First-principles data

InScS3 [I4_1/amd, no. 141] / r2SCAN / electronic permittivity by r2SCAN 6.34